{"formula": "rutile titanium dioxide", "sg": "P4₂/mnm, no. 136", "case": "Hf-for-Ti substitution (HfTi)", "xc": "DD-RSH-CAM", "remark": "this charge state isn't settled", "off-centre displacement of the Hf atom at charge +2 [Å]": 0.10}
{"formula": "interstitial O in the near-interface region of the Al₂SiO₅/GaN(0001) system", "case": "1.3 Å into the GaN from interface 2, the N face, (000-1), of GaN against Al2SiO5, bonded to 4 Ga at charge +2, bonded to 3 Ga at charge -2", "xc": "TASK", "remark": "one site in one model; includes a wider rearrangement of the stack; the defect moves or rebonds away from this site; its depth differs with its charge; the same calculation in HSE06 missed its lab check", "U_eff (q = +1) [eV]": -0.71}
{"formula": "adsorbate-free Cu₂O(111)", "case": "etch step CF4(g) → CF3 (near the surface, with no covalent bond to it) + F (on 1 Cu), with the surface's Cu-Cu and Cu-Cu formed (CF4 breaking its C-F bond), simulation box with 1.24 nm² in-plane area", "xc": "transition-state theory on r²SCAN+rVV10", "remark": "not checked against measurements; the surface is metastable, as it has a lower form", "log10(r/s⁻¹) for barrier crossing per vacant site from the gas at 1 Torr and 25 °C": -18.0, "log10(r/s⁻¹) for barrier crossing per vacant site from the gas at 1 Torr and 250 °C": -8.3, "log10(r/s⁻¹) for barrier crossing per vacant site from the gas at 1 Torr and 600 °C": -2.9, "log10(k/s⁻¹) for barrier crossing from the adsorbed state at 25 °C": -12.3, "log10(k/s⁻¹) for barrier crossing from the adsorbed state at 250 °C": -1.0, "log10(k/s⁻¹) for barrier crossing from the adsorbed state at 600 °C": 5.0}
{"formula": "a-GaZnO (Ga:Zn = 2:1)", "case": "O atom (bonded to 2 Ga; 2.93 Å from the defect) at an O vacancy (charge 0; the missing O was bonded to 3 Ga; nearest metals Ga at 1.4 Å, Ga at 1.6 Å, Ga at 2.0 Å, Zn at 3.4 Å and Ga at 3.5 Å)", "xc": "HSE06 on r²SCAN geometries", "remark": "such values missed their lab check; a learned potential made the glass", "¹⁷O quadrupole coupling constant (C_Q) [MHz]": -6.30}
{"formula": "C at the Ru(0001)/N-terminated wurtzite AlN(0001̄) coincidence interface", "case": "solute coverage 1 atom per 0.76 nm², 4:3 coincidence cell, 30° rotation, AlN strained 0.5% and 0.5%", "xc": "RPBE", "remark": "the same calculation in r2SCAN missed its lab check; an idealized interface, with no sites tried inside the AlN; includes a transfer of charge that parted faces wouldn't have", "Rice-Wang strengthening energy per solute atom (positive = strengthening, negative = embrittling), solute remaining on the AlN surface [eV]": -2.25}
{"formula": "an intermediate of the gas-phase ligand exchange Nb(CH3O)5 + AlCl3 → Nb(CH3O)4Cl + Al(CH3O)Cl2", "case": "singlet, with both the old and the new bonds", "xc": "PBE0-D3(BJ)//ωB97X-D3(BJ)", "remark": "not checked against measurements", "298 K enthalpy referenced to the isolated reactants [kJ mol⁻¹]": -207.1}
{"formula": "monoclinic ZrO2", "sg": "P21/c", "case": "Sc on Zr's site next to Sc on Zr's site, charge -1, spin 1/2, about C1 symmetry, nucleus: O with 2 Zr at 2.04 to 2.13 Å and 1 Sc at 2.06 Å, 2.84 Å from the atom with the most spin", "xc": "PBEsol on HSE06 geometries", "remark": "this charge is never the stable one", "¹⁷O A_iso [MHz]": -4.78, "A_dip(¹⁷O) (A∥ = A_iso + 2A_dip) [MHz]": -10.8, "¹⁷O C_Q [MHz]": -1.32, "Voronoi atomic spin population ρ [electrons]": 0.070}
{"formula": "CH4 adsorbed on Al-terminated Al3Ta(110) precovered with 17.9 Ta per nm²", "case": "1.4 nm² cell", "xc": "rev-vdW-DF2", "remark": "this method missed its lab check on clean surfaces", "chemisorption or physisorption energy (negative if bound) [eV]": -0.29}
{"formula": "amorphous 4:1:1 indium-gallium-zinc oxide", "case": "In atom (bonded to 4 O at 2.01 to 2.10 Å), pristine, quenched model 7", "xc": "LAK on r²SCAN geometries", "remark": "such values missed their lab check, which had only other elements; a learned potential made the glass", "¹¹⁵In quadrupolar coupling constant C_Q [MHz]": 207}
{"formula": "clean (100) face of germanium with p(2×2)-ordered buckled dimers", "case": "band of the Mo-O stretch of O bonded to Ge and Mo (one mode per cell) at the reacting site after the step MoO2Cl2 → MoO2Cl* + Cl*, computational cell 1.3 nm² in area", "xc": "r²SCAN+rVV10", "remark": "the product may have lower forms", "average bond length for the stretching mode [Å]": 1.835, "longitudinal Cartesian force constant between the bonded atoms [eV/Å²]": 23.0}
{"formula": "α-Al2O3", "sg": "R-3c", "case": "interstitial Ta, net spin 2 μB at charge -1 and 1 μB at charge -2, in a metastable form at charge -2", "xc": "HSE", "remark": "one charge is never the lowest (negative U); the spin is unsure", "(1−/2−) level relative to the valence band maximum [eV]": 7.04, "(1−/2−) level's depth below the conduction band minimum [eV]": 1.08}
{"formula": "vacancy-compensated Sc-doped ZrO₂ in the antipolar Pbca structure, 12.5% Sc on cation sites, 3.12% V_O on O sites", "case": "in-plane lattice fixed to the polar phase's (001) plane at 0% biaxial strain, most stable orientation of this phase, one Zr₂₈Sc₄O₆₂ special quasirandom structure", "xc": "HSE06 on r²SCAN+rVV10 geometries", "remark": "not checked against measurements", "calculated band-gap energy (counting any defect levels) [eV]": 5.2}
{"formula": "Be-doped 4H-SiC (P6₃mc, 1.56% of C sites substituted, 7.6×10²⁰ cm⁻³)", "case": "periodic neutral impurity centers of 3m symmetry, pseudo-cubic site with a first shell of 4 Si, pristine r2SCAN lattice vectors, non-SOC calculation", "xc": "TASK on r²SCAN geometries", "remark": "not checked against measurements; another form is close in energy, and other methods may prefer it; the valence band edge is ill-defined", "calculated mean energy of the minority-spin Be p level in the gap relative to the VBM [eV]": 0.94, "calculated minority-spin Be p in-gap band minimum relative to the VBM [eV]": 0.82, "calculated highest energy of the minority-spin Be p-like gap state above the top of the valence band [eV]": 1.05, "percent occupancy of the minority-spin Be p level in the forbidden gap [%]": 100, "share on Be of the minority-spin Be p level in the gap [%]": 27}
{"formula": "a-InGaO (In:Ga = 3:1)", "case": "O atom (bonded to 4 In; 3.83 Å from the defect) at interstitial H (charge -1; as a hydroxyl; nearest metals Ga at 2.3 Å, In at 2.4 Å, Ga at 2.6 Å, In at 2.6 Å and In at 3.4 Å)", "xc": "HSE06 on r²SCAN geometries", "remark": "such values missed their lab check; a learned potential made the glass; it may ionize in a larger cell; metals trap two of the electrons, and in HSE06 such forms are almost never as stable as charge +1", "¹⁷O quadrupole coupling constant (C_Q) [MHz]": 1.86}
{"formula": "a-SiO₂ surface model carrying 1.4 free OH per square nanometre", "case": "one impact of a neutral 35 eV Ar atom, 0 K slab, normal-incidence trajectory whose line lies 0.34 Å from O 0.6 Å under the top and 1.46 Å from Si 1.2 Å under the top", "xc": "RPBE on r²SCAN geometries", "remark": "not checked against measurements; one trajectory, not a mean; a learned potential made the glass", "long-term energy change, relaxed Ar-bearing slab and sputtered species at rest, relative to the intact slab plus the free Ar projectile [eV]": 3.12}
{"formula": "an N vacancy near the interface of Si3N4 on the polar faces of GaN", "case": "6.0 Å into the GaN from interface 2, the N face, (000-1), of GaN against Si3N4", "xc": "HSE", "remark": "one site in one model; this method missed its lab check", "thermodynamic charge transition level ε(+3/+1) referenced to the GaN valence band maximum [eV]": 0.32, "thermodynamic charge transition level ε(+1/0) referenced to the GaN valence band maximum [eV]": 3.09, "thermodynamic charge transition level ε(0/-1) referenced to the GaN valence band maximum [eV]": 3.19}
{"formula": "TaSi2", "sg": "P6222", "case": "Be migration by the vacancy mechanism, on Si's site, paired with a vacancy of Si, rich limits set by the pure elements or spontaneous vacancies, ignoring other compounds", "xc": "PBEsol on r²SCAN geometries", "remark": "the same calculation in r2SCAN missed its lab check; diffusion in real samples may be far faster", "activation energy of diffusion with equilibrium vacancies, Ta-rich [eV]": 2.43, "activation energy of diffusion with equilibrium vacancies, Si-rich [eV]": 3.30}
{"formula": "Cu(P(CH3)3)(acac) adsorbed on Al-terminated θ-CuAl2(001) precovered with 15.9 Al per nm²", "case": "1.83 nm² cell, acac: acetylacetonate", "xc": "rev-vdW-DF2", "remark": "this method missed its lab check on clean surfaces; an adsorbed state may be short-lived", "chemisorption or physisorption energy (negative if bound) [eV]": -2.80}
{"formula": "(2×1)-reconstructed Si₀.₅Ge₀.₅(100) surface with every dimer atom capped by a single Cl", "case": "recoil ejection of SiCl from the surface, 8.721 eV recoil along the outward surface normal applied to SiCl as a unit, 2 Si-Si and 1 Si-Ge surface bonds, Si 2.10 Å beneath the topmost atom, 1.22 nm² supercell, T = 0 K, single MD trajectory", "xc": "r²SCAN molecular dynamics", "rise in potential energy 120.33 fs into the simulation [eV]": 6.49, "rise in potential energy 151.7 fs into the simulation [eV]": 6.41}
{"formula": "Nb_4 on single-layer MoTe₂", "case": "best structure from the search, no reaction with the substrate", "xc": "HSE06+D3(BJ)//r²SCAN+rVV10", "remark": "the same calculation in r2SCAN+rVV10 missed its lab check; rests on an intact structure that is metastable against reacting with the surface", "energy per atom to break the cluster up completely into isolated adatoms on the surface [eV]": 1.68, "E_frag (2 + 2 atoms, fragments adsorbed) [eV]": 4.07}
{"formula": "the reactant complex of the gas-phase abstraction Rh(acac)(cod) + CH3 → Rh(CH3C(O)CHC(CH2)O)(cod) + CH4", "case": "doublet; acac: acetylacetonate, cod: 1,5-cyclooctadiene", "xc": "ωB97X-D3(BJ)", "ΔS(298 K, 1 bar) relative to separated reactants [J/(mol K)]": -140.5, "Rh–C bond length (additional bond between the reactants) [Å]": 2.03, "MBO of the extra Rh–C bond between the two reactants": 1.03, "q_Hirshfeld (first reactant fragment) [e]": 0.19, "total spin population on the atoms of the first reactant": 0.98}
{"formula": "clean (110) surface of molybdenum", "case": "N atom (in C4H11NSi; bonded to 2 C and Si, and to Mo of the surface) of reacted SiH3(NEt2) (split into C4H11NSi (on Mo) and 2 × H (on Mo)), surface concentration Γ = 0.89 nm⁻²", "xc": "RPBE ΔSCF on r²SCAN+rVV10 geometries", "remark": "its lab check passed, but had no case like this; other products may be lower", "E_B(N 1s) (E_F = 0, calibrated to one experimental line) [eV]": 399.03}
{"formula": "otherwise adsorbate-free InN(101̄0) surface", "case": "reaction C2H5* + H* → C2H6(g) (recombinative desorption) at two top atoms that face each other across a trough (In-C2H5 and N-H), slab model with a 1.61 nm² lateral cell", "xc": "transition-state theory on RPBE//r²SCAN+rVV10", "remark": "r2SCAN+rVV10 missed its lab check on barriers; this method's largest rise lies between other states", "log10(k/s⁻¹) from the start of the reaction path at 400 °C": 1.4, "log10(k/s⁻¹) from the start of the reaction path at 550 °C": 3.5, "log10(k/s⁻¹) from the start of the reaction path at 700 °C": 5.0}
{"formula": "bare Si(111)-2×2 with adatoms", "case": "band of the bend of SiH bonded to three Si (2 modes per cell) at the reacting site after the step SiH2Cl2(g) → SiHCl2* + H* (at an adatom and the nearest rest atom (bare Si and bare Si)), computational cell 1.5 nm² in area", "xc": "GGA-PBEsol", "remark": "the product may have lower forms", "intensity-weighted mean harmonic frequency [cm⁻¹]": 589}
{"formula": "5-coordinated surface site of ScF₃ (100)", "case": "ligand transfer F* + Zn(CH3)2 → CH3* + ZnF(CH3), which hands CH3 to a top Sc atom (originally bonded to 5 F), periodic surface cell, 1.62 nm² in area", "xc": "RPBE//r²SCAN+rVV10", "remark": "not checked against measurements", "E_ads of the reactant prior to reaction (more negative = stronger binding) [eV]": 0.32, "E_rxn for the most stable form of the surface found, isolated reactants to isolated products [eV]": 2.28}
{"formula": "a-InZnO (In:Zn = 2:1)", "case": "In atom (bonded to 5 O; 3.60 Å from the defect) at an O vacancy with one H 2.7 Å away (charge -1; as H on metal; the missing O was bonded to 3 In and 1 Zn; the metals nearest to the vacant site are In at 1.5 Å, In at 2.1 Å, Zn at 2.2 Å, In at 2.4 Å and In at 3.7 Å)", "xc": "LAK on r²SCAN geometries", "remark": "such values missed their lab check, which had only other elements; a learned potential made the glass; it may ionize in a larger cell; metals trap two of the electrons, and in HSE06 such forms are almost never as stable as charge +1", "¹¹⁵In quadrupolar coupling constant C_Q [MHz]": 277}
{"formula": "gas-phase reaction of dicarbonyl(cyclopentadienyl)ethylruthenium with CH₃SH to form Ru(C₂H₅)(CH₃S)(CO)₂ and cyclopentadiene", "xc": "r²SCAN-D4//ωB97X-D3(BJ)", "remark": "the same calculation in ωB97M-V missed its lab check on activation energies; the saddle lies below the separated products; part of the path wasn't followed, so the barrier may be higher", "activation enthalpy at 298 K relative to the separated reactants on the singlet surface [kJ mol⁻¹]": 80.9}
{"formula": "wurtzite GaN with Cr on 4.17% of the cation sites", "case": "stress-free, one quasi-random Ga46Cr2N48 cell", "xc": "GGA-PBEsol", "remark": "the same calculation in HSE06 missed its lab check", "calculated band-gap energy (counting any defect levels) [eV]": 0.0}
{"formula": "AbA–BcB–AbA–CaC–AbA–BcB-stacked 6-layer WS₂ slab", "case": "atomic planes listed from the bottom, A/B/C for anions and a/b/c for cations", "xc": "rev-vdW-DF2", "remark": "not checked against measurements", "distance between neighboring atomic planes at the interface of layers 1 and 2 from the bottom [Å]": 3.051, "distance between neighboring atomic planes at the interface of layers 2 and 3 from the bottom [Å]": 3.051, "distance between neighboring atomic planes at the interface of layers 3 and 4 from the bottom [Å]": 3.051, "distance between neighboring atomic planes at the interface of layers 4 and 5 from the bottom [Å]": 3.051, "distance between neighboring atomic planes at the interface of layers 5 and 6 from the bottom [Å]": 3.052}
{"formula": "dissociation of adsorbed CH₃CH₂OH into CH₃CH₂O* and H* on Ru(0001) bearing 1.3 2,4-dimethylpentadienyl per nm²", "case": "1.59 nm² cell, dmpd: 2,4-dimethylpentadienyl", "xc": "rev-vdW-DF2", "remark": "this method missed its lab check on clean surfaces' barriers; the clean surface's cell may differ in width", "coverage-induced shift of the transition-state energy from its clean-surface value, both relative to the gas phase [eV]": 0.02}
{"formula": "hydrogenated a-Si containing 10 atomic percent hydrogen (represented by H₁₂Si₁₀₈)", "case": "reaction Si-Si + HBr → Si-Br + H-Si of one molecule with one Si-Si bond, at one 2.33 Å bond picked for a low transition state, with the attacked Si bonded to 4 Si, and the leaving Si to 4 Si at angles of 89°, 111° and 134° to the bond, at the transition state", "xc": "r²SCAN+rVV10", "remark": "a learned potential made the glass; other bonds change too; the attacked bond doesn't fully break", "partial charge of the attacked silicon from Bader analysis [e]": 0.22, "q_Bader(leaving Si) [e]": 0.25, "q_Bader(Br of the molecule) [e]": -0.56, "atoms-in-molecules (AIM) net charge of the transferred hydrogen [e]": -0.57}
{"formula": "triniobium aluminide", "sg": "Pm3̄n, no. 223", "case": "freestanding [111]-oriented nanowire, 0.63 nm in diameter,, 16 atoms per unit cell, composition Al₄Nb₁₂, T = 300 K, transport along the wire axis", "xc": "PBEsol on rescaled r²SCAN geometries", "remark": "not checked against measurements; partly reconstructed from the ideal cut; functionals differ widely on its moments; its moments gain little, and may vanish with more k-points", "ballistic conductance at E − E_F = -0.2 eV [G₀]": 1.62, "ballistic conductance at E − E_F = -0.1 eV [G₀]": 1.07, "ballistic conductance at E − E_F = +0.1 eV [G₀]": 1.25, "ballistic conductance at E − E_F = +0.2 eV [G₀]": 1.74}